DFT results

When cubic GeTa (F-43m, No. 216) is calculated with r2SCAN, the D(E) averaged from about 0.2 eV below to about 0.2 eV above E<sub>F</sub> is 0.684 states/eV per atom, the Fermi-surface average of v<sub>F</sub> is 4.372 10⁵ m/s, the elastic stiffness coefficient c<sub>11</sub> is 111.4 GPa, the elastic stiffness coefficient c<sub>12</sub> is 89.78 GPa and the elastic stiffness coefficient c<sub>44</sub> is -6.45 GPa. We ran GFN1-xTB (tight binding) on In5BN6 (P31m) and found that its V/N is 15.0 Å³/atom.